Within DFT (r2SCAN), Sr2H3I (space group P-3m1) is found to have an electron band mass of 0.57 mₑ. the potassium tantalum vanadium oxide K2TaVO6 (space group Amm2) (-2.25% (001) biaxial strain) was studied in PET-OMAD-S (machine-learned potential), where its strain energy per atom equals 12.40 meV per atom and its average of the two in-plane principal stresses (tension taken as positive) equals -7.420 GPa.